GeSi4C5 (space group R3m) by PET-OMat-S (machine-learned potential) → volume 10.8 Å³ per atom